Computed values

r²SCAN+rVV10 gives the iridium tin telluride IrSn2Te in No. 164 a formation energy per atom of -0.19 eV per atom. DFT-r2SCAN predicts that intermetallic Co12Ir23Zn13 in No. 156 has a formation energy per atom of -0.09 eV per atom. r²SCAN+rVV10 predicts that Na6Sc3Sb5Se15 in No. 8 (non-spin-polarized) has a formation energy per atom of -1.10 eV per atom. r²SCAN+rVV10 predicts that Cs3BiSe3 in P213 has a formation energy per atom of -1.15 eV per atom. DFT-r2SCAN predicts that B2CS in No. 26 has a formation energy per atom of -0.20 eV per atom. DFT-r2SCAN predicts that intermetallic W9FeAl in No. 129 has a formation energy per atom of 0.00 eV per atom. B3LYP predicts that Pt7IrO15F in No. 145 has a formation energy per atom of -0.55 eV per atom. DFT-r2SCAN gives Ti2TaAu2N2 in P63/mmc a formation energy per atom of -1.02 eV per atom.